First-principles data

Crystal & Theory & Remark & Result \\
\hline
lone Mg ad-atom on Co(0001) & r2SCAN+rVV10 & this method missed its lab check on barriers & adatom migration barrier for hopping in the most favorable direction 0.056 eV \\
single Mo adatom on Ru(0001) covered by one pseudomorphic Al layer & RPBE & not checked against measurements; functionals disagree on its spin; the added element's arrangement is assumed & adatom migration barrier for hopping in the most favorable direction 0.183 eV \\
a single Zn adatom on Ta(110) & RPBE & the same calculation in r2SCAN+rVV10 missed its lab check on barriers & adatom migration barrier for hopping in the most favorable direction 0.139 eV \\
a single Ru adatom on one layer of pseudomorphic Pt on W(110) & r2SCAN+rVV10 & not checked against measurements; the added element's arrangement is assumed & adatom migration barrier for hopping in the most favorable direction 0.531 eV \\
individual Co adatom on monolayer graphene & DFT (PBEsol) & the same calculation in r2SCAN+rVV10 missed its lab check on barriers; the search for paths was incomplete; a saddle lies slightly off the traced path; functionals disagree on its spin & adatom migration barrier for hopping in the most favorable direction 0.648 eV \\
single Ru adatom on Cu(111) with Ag in a quarter of its top layer & RPBE & not checked against measurements; the added element's arrangement is assumed & adatom migration barrier for hopping in the most favorable direction 0.534 eV; surface exchange barrier 0.763 eV \\
a single Ir adatom on two layers of pseudomorphic Ir on Rh(111) & RPBE & not checked against measurements; functionals disagree on its spin; the added element's arrangement is assumed & adatom migration barrier for hopping in the most favorable direction 0.314 eV \\
a single Ir adatom on bare GaN(10-10) & DFT (PBEsol) & the same calculation in r2SCAN+rVV10 missed its lab check on barriers; assumes that the spin changes freely along the path & adatom migration barrier for hopping in the most favorable direction 0.844 eV; hopping barrier in the direction with the second-lowest diffusion barrier 1.777 eV \\
Mg adatom on bare TiN(111), Ti-terminated & r2SCAN+rVV10 & this method missed its lab check on barriers; the program warned about an electronic state; the slab's magnetism may be an artefact & adatom migration barrier for hopping in the most favorable direction 0.035 eV \\
isolated Ge atom on H–Si(111) with one H bonded to every outermost Si atom & rev-vdW-DF2 & the same calculation in r2SCAN+rVV10 missed its lab check on barriers; it has partly or wholly broken a bond of the surface & adatom migration barrier for hopping in the most favorable direction 0.999 eV \\
single Ir adatom on the Ir_0.75Mn_0.25 surface alloy on Ir(111) (alloyed in the top layer only) & RPBE & not checked against measurements; the added element's arrangement is assumed & adatom migration barrier for hopping in the most favorable direction 0.494 eV \\
single Cu adatom on Mo(110) with Mn in a quarter of its top layer & RPBE & not checked against measurements; the added element's arrangement is assumed & adatom migration barrier for hopping in the most favorable direction 0.293 eV \\
isolated Mo adatom on a 1T-SnS$_{2}$ monolayer & r2SCAN+rVV10 & this method missed its lab check on barriers; may depend on the cell and k-mesh; assumes that the spin changes freely along the path; functionals disagree on its spin & adatom migration barrier for hopping in the most favorable direction 1.974 eV \\
a single Sn adatom on Ag(111) & RPBE & the same calculation in r2SCAN+rVV10 missed its lab check on barriers & adatom migration barrier for hopping in the most favorable direction 0.040 eV \\
a single Ru adatom on monolayer WSe2 & rev-vdW-DF2 & the same calculation in r2SCAN+rVV10 missed its lab check on barriers & adatom migration barrier for hopping in the most favorable direction 1.003 eV \\
a single F adatom on Al(111) & r2SCAN+rVV10 & this method missed its lab check on barriers & adatom migration barrier for hopping in the most favorable direction 0.234 eV \\